Computed values

According to r²SCAN+rVV10, CsNa₂BiBr₆ (R3) has a centre of gravity of the occupied Br 4p states with respect to the top of the valence band of -1.13 eV.
At the DFT-r2SCAN level, MnSi4P4 (P1) shows an average Mn Bader charge of 0.37 e, an average Si Bader charge of 1.43 e and an average P Bader charge of -1.53 e.
At the DFT-r2SCAN level, Sc₃SnN (Cmmm) shows an electric field gradient V_zz at Sn of 6.94 ×10²¹ V/m², an EFG asymmetry parameter η at the Sn site of 0.40, an electric field gradient V_zz at N of -1.53 ×10²¹ V/m², an EFG asymmetry parameter η at the N site of 0.06, a magnitude of C_Q(N) of 0.755 MHz and a highest N NQR frequency of 0.577 MHz.
At the DFT-r2SCAN level, CaCu₄In₈ (I4/mmm) shows a Cu 3d PDOS per atom integrated over occupied states of 9.8, an occupied Cu 3d band centre relative to E_F of -3.43 eV, an In 5s PDOS per atom integrated over occupied states of 1.2, an occupied In 5s band centre relative to E_F of -5.83 eV, an In 5p PDOS per atom integrated over occupied states of 2.3 and an occupied In 5p band centre relative to E_F of -3.80 eV.
At the DFT-r2SCAN level, MgAu₂F₈ (P2₁/c) shows an electric field gradient V_zz at Mg of -0.74 ×10²¹ V/m², an EFG asymmetry parameter η at the Mg site of 0.49, a magnitude of C_Q(Mg) of 3.56 MHz and a highest Mg NQR frequency of 1.02 MHz.
At the DFT-r2SCAN level, BiZn₂O₂(PO₄) (Pnma) shows a hole effective mass along b of 0.61 m0, a hole effective mass along the c axis of 3.4 m0 and a hole effective mass along the a axis of 5.6 m0.
At the DFT-r2SCAN level, SrCaPdSi3 (Fmmm) shows a lightness (L*) of 68, an a* (CIELAB colour) of 3, a CIE 1976 b* coordinate of 1 and a C* of 3.
At the DFT-r2SCAN level, BiCuF6 (Fm-3m) shows a mean atomic volume of 17 Å³ per atom.
According to DFT-HSE06, C₁₅H₁₄BrCuN₃O₂ (P1̄) has a calculated direct band gap of 3.38 eV.
At the DFT-r2SCAN level, Hf₃Ru₃SiP₂ (P6̄2m) shows a mean Bader basin volume V_Bader of Hf of 12.6 Å3, a mean Bader basin volume V_Bader of Ru of 17.1 Å3, a mean Bader basin volume V_Bader of Si of 12.3 Å3 and a mean Bader basin volume V_Bader of P of 17.1 Å3.
At the DFT-r2SCAN level, Zr3Pd3In2Al (Amm2) shows a Re ε_r at 633 nm wavelength of 2.8 and an imaginary dielectric function ε_2(633 nm) of 30.
According to DFT-r2SCAN, Ba₆Sr₈Ni (R3̄) has a magnetic moment of 0.0 μB/atom.